DFT-HSE06 gives Se on N's site in beta-Si3N4 (P63/m) (charge +2, spin 1/2, on the N site with 3 Si at a mean 1.73 Å, about C3h symmetry) a net unpaired spin on all nitrogen atoms combined of 0.46 electrons, a net unpaired spin on all selenium atoms combined of 0.53 electrons and a net unpaired spin on all silicon atoms combined of 0.00 electrons.
DFT-HSE06 gives N_O–N_O in m-zirconia (charge +2, spin 1, on the O site with 3 Zr at a mean 2.09 Å and the O site with 3 Zr at a mean 2.09 Å, about C1 symmetry) (remark: the ground state is unsure) a net unpaired spin on all nitrogen atoms combined of 1.58 electrons, a net unpaired spin on all oxygen atoms combined of 0.19 electrons and a net unpaired spin on all zirconium atoms combined of 0.23 electrons.